Computed values

DD-PBE0 on HSE06 geometries run on hexagonal lanthanum oxide, Cr(La), charge -1, spin 2, about C1 symmetry, nucleus: La with 7 O at 2.34 to 2.80 Å, 4.03 Å from the atom with the most spin (remark: hardly checked against measurements for such a metal; the isotropic part lacks core polarization) finished: isotropic ¹³⁹La hyperfine coupling a = 1.75 MHz, axial ¹³⁹La hyperfine coupling b (A∥ = a + 2b) = 0.26 MHz